Compound, Space group, System, Method, Energy relative to the unstrained cell [meV/atom], "Mean in-plane stress, positive in tension [GPa]"
CaGaAlSe₂S₂, P2₁, "+1.6% biaxial strain in the (010) plane, other dimensions held", r2SCAN meta-GGA, 4.781, 1.878